Calculated properties

| crystal | space group | system | functional | remark | electron affinity [eV] | experiment |
|---|---|---|---|---|---|---|
| CaH₄CdO₄ | No. 10 | nanosheet, 2-layer slab | HSE06@PBE | - | 1.53 | - |
| (112̄0) wurtzite indium(III) nitride surface | - | 7.2 Å slab | r²SCAN | - | 4.75 | InN (P63mc): electron affinity 5.8 eV (approximate) |
| Sn₃GeSe₈ | No. 164 | nanosheet, 1 ML | HSE03 | - | 5.39 | - |
| BaZnF₄ (barium zinc fluoride) | No. 36 | (110) face, 12.1 Å slab | r²SCAN | - | 1.09 | - |
| BiSbSe₂Te | - | nanosheet | PBEsol | - | 4.77 | - |
| (112̄0) YNbN₂S surface | No. 187 | 5.5 Å slab | HSE06@PBE | - | 3.87 | - |
| MgIn2Se4 | R-3m | sheet, 2 layers | PBE+D3(BJ) | - | 4.71 | - |
| (112̄0) wurtzite gallium(III) antimonide surface | No. 186 | 4.3 Å slab | PBEsol | - | 3.86 | GaSb (zincblende, F-43m): electron affinity 4.03 eV (298 K) |
| (112̄0) Al₅P₃Sb₂ surface | No. 160 | 4.1 Å slab | PBE | - | 3.68 | - |
| ScBiSb2Te6 | - | sheet | PBEsol | doubtful | 4.01 | - |
| GeBiSbTe₄ | - | nanosheet | PBE | - | 4.22 | - |
| (112̄0) Ga₂AlPSb₂ surface | No. 156 | 8.4 Å slab | PBEsol | - | 4.15 | - |